Simulation summary

ωB97X-D3(BJ) gives the encounter complex for gas-phase conversion of SiBr₄ and Al(C₂H₅)₃ into SiBr₃CH₂CH₃ and Al(C₂H₅)₂Br by ligand exchange (singlet) a r(Al–Br) for the bond made in the reaction of 2.81 Å and a Mayer bond order for the aluminum–bromine bond established in the course of the reaction of 0.22.
ωB97X-D3(BJ) predicts that an intermediate formed when WBr₅ undergoes gas-phase ligand exchange with Al(CH₃)₂Cl to yield WBr₄Cl and Al(CH₃)₂Br (doublet, with both the old and the new bonds) has a r(Al–Br) for the bond made in the reaction of 2.46 Å and a Mayer bond order for the aluminum–bromine bond established in the course of the reaction of 0.57.